Computed values

hexagonal TmMgAg (P$\bar{6}$2m, hexagonal)
functional: DFT (PBE)
K$_{0}$: 60 GPa

tetragonal Rb$_{2}$MnBr$_{5}$ (P4/mmm, tetragonal)
functional: HSE06 hybrid DFT
E$_{g}$ (HSE06): 1.42 eV

rhombohedral Mn$_{2}$FeTaO$_{6}$ (R3, rhombohedral)
functional: r2SCAN+U
formation energy from the elements: -2.4 eV/atom

monoclinic Ni$_{5}$O$_{6}$ (C2/m, monoclinic)
functional: r2SCAN+U
formation energy from the elements: -1.1 eV/atom

hexagonal Zr$_{3}$Bi (P6$_{3}$/mmc, hexagonal)
functional: r2SCAN meta-GGA
formation energy from the elements: -0.2 eV/atom

orthorhombic Rb$_{2}$VO(P$_{2}$O$_{7}$) (Pnma, orthorhombic)
functional: r2SCAN meta-GGA
largest hopping integral in the frontier d bands: 0.016 eV
variation in orbital energy among the frontier d orbitals: 0.00 eV
frontier d-band width: 0.14 eV
dimensionality of the strong-hopping network: 2

tetragonal K$_{4}$CrAsP$_{2}$ (I4/m, tetragonal)
functional: r2SCAN+rVV10
V/N: 27 A^3/atom

cubic strontium stannate
functional: r2SCANh
formation energy from the elements: -2.4 eV/atom

hexagonal Tl$_{3}$MnCl$_{5}$ (P6$_{3}$/mcm, hexagonal)
functional: r2SCAN+U
maximum local magnetic moment: 4.53 μ_B
magnetic polarization J: 0.00 T
energy change from FM to the most stable non-FM ordering: -3 meV per magnetic atom

tetragonal potassium tetraperoxoniobate (K$_{3}$Nb(O$_{2}$)$_{4}$) (I$\bar{4}$2m, tetragonal)
functional: r2SCAN meta-GGA
V/N: 15 A^3/atom

pyrite-type CdSe$_{2}$
functional: HSE06 hybrid DFT
calculated smallest direct band-gap energy E$_{g}$,dir: 1.68 eV

rhombohedral NaAcO$_{2}$ (R$\bar{3}$m, rhombohedral)
functional: DD-r2SCANH with spin-orbit coupling
calculated band gap: 5.2 eV